We ran r2SCAN+D4 on Cs2Rb2AuI2Cl [P2/m] (remark: doubtful) and found that its effective mass of electrons is 0.69 m0.
When chalcopyrite AgInSe2 [I-42d] is calculated with r²SCAN, the crystallographic density Dx is 5.627 g/cm^3, the average nearest-neighbor distance is 2.621 Å, the lattice parameter along the a axis is 6.151 Å, the lattice parameter c is 11.87 Å and the mean nearest-neighbour (NN) distance of selenium for a coordination number of 4 is 2.633 Å. Experimentally, AgInSe2 (I-42d) has a density of 5.8 g/cm³ (chalcopyrite) and a = 6.102, c = 11.69 Å (chalcopyrite, 298 K).
We ran PBEsol on LiNaSe4SiZn [Pc] and found that its static relative permittivity is 8.3.
We ran PBEsol on CuHfIr2 [I4/mmm] and found that its Debye temperature ΘD from the average sound velocity is 305.0 K.
When Be2HgS4Zn [P-42m] (-0.5% biaxial strain in the (001) plane) is calculated with PBEsol, the volume per atom is 17.7 Å³ per atom.
When AlLaPtSi2 [I4mm] is calculated with r2SCAN+D3(BJ)-ATM, the enthalpy of formation is -0.89 eV atom⁻¹.
We ran PET-MAD-S 1.6 (machine-learned potential) on ZrCuInAl [Pmmm] (remark: without LO-TO splitting) and found that its top zone-centre optical mode is 330 cm⁻¹.
We ran HISS+SOC on Cu2HgSSe3Ti [Cm] and found that its calculated direct gap Eg,dir is 1.715 eV.
When CdS4Zn3 [Amm2] is calculated with PET-OMat-S+D3(BJ) (machine-learned potential), the volume per atom is 21.9 Å³ per atom.
We ran r²SCAN on LaO6PbSb [P312] (+2% biaxial strain in the (11-20) plane) and found that its lattice parameter along the a axis is 5.526 Å, its lattice parameter c is 5.284 Å, its crystallographic density Dx is 6.839 g/cm^3, its average nearest-neighbor distance is 2.072 Å, its shortest bond length from Pb to its first coordination sphere is 2.158 Å and its longest Pb bond length in the first coordination shell is 2.192 Å.
We ran HSE06 on KRbSe [F-43m] and found that its calculated direct gap Eg,dir is 3.034 eV.
When Ca3O8Zn5 [P3m1] is calculated with r²SCAN, the effective mass of electrons is 0.31 m0.